Calculated properties

Fe2Co3Ni (Cmmm) by r2SCAN => NN Fe–Co separation 2.42 Å, NN Co–Ni separation 2.44 Å
HfMnIn5 (P4/mmm) by r2SCAN => Hf-5d N(EF) per eV per Hf atom 0.66, Mn-3d N(EF) per eV per Mn atom 0.58, In-5s N(EF) per eV per In atom 0.052, In-5p N(EF) per eV per In atom 0.17
Rh2NiGa (Fm-3m) by r2SCAN => interband contribution to ε2 at 3 eV 13, interband contribution to ε2 at 5 eV 6.1
IrHBr4 (C2/c) by r2SCAN+rVV10 => calculated minimum direct band gap 2.04 eV, calculated band gap including spin-orbit coupling 1.86 eV
Ca3CuGa3 (C2/m) by r2SCAN => NN Cu–Ga separation 2.48 Å, Ga–Ga nearest-neighbor distance 2.57 Å, NN Ca–Ga separation 3.09 Å
Sc4CTe2S (P2/m) by r2SCAN => calculated band gap including spin-orbit coupling 0.00 eV
Sc4Pt2Ga5 (P2/m) by r2SCAN => number of electrons in occupied 4p states per Ga atom 2.3, barycentre of the filled part of the Ga 4p band referenced to the Fermi energy -2.91 eV
Ir2VGa (P4/mmm) by r2SCAN => E_f -0.55 eV atom⁻¹
PdAg2Al6 (Immm) by r2SCAN => bare plasma frequency ωpl 7.77 eV, root-mean-square Fermi velocity 11.5 ×10⁵ m/s, product of electrical resistivity ρ and carrier mean free path λ 9.74 ×10⁻¹⁶ Ω m², smallest principal plasma frequency 7.57 eV, largest intraband plasma frequency 7.99 eV, ρλ product along the best axis 9.18 ×10⁻¹⁶ Ω m²
AmZr7O16 (P1) by r2SCAN => μ_Am 4.52 Bohr magnetons
pyrochlore Bi2Ru2O7 by HSE06 => calculated minimum direct band gap 1.01 eV
Y8CN3S3 (R-3m) by r2SCAN => number of electrons in occupied 3p states per S atom 4.7, barycentre of the filled part of the S 3p band referenced to the Fermi energy -4.94 eV
V4Co2Ir3 (C2/m) by r2SCAN => net spin moment 0.00 μ_B/atom
C12H15NO (P21) by HSE06 => calculated minimum direct band gap 5.10 eV, calculated band gap including spin-orbit coupling 5.07 eV
KPb2Cl6 (P42/mnm) by r2SCAN+rVV10 => E_f -1.42 eV atom⁻¹
jeremejevite Al6(BO3)5F3 by r2SCAN => conduction-band density-of-states effective mass 0.61 m_0, CB effective density of states at 300 K 1.2e+19 cm^-3, energy of the next conduction band above the lowest one 0.57 eV, hole effective mass mh* 6.7 m_0, DOS effective mass m*_DOS (holes) 9.6 m_0, 300 K effective density of valence-band states NV 7.4e+20 cm^-3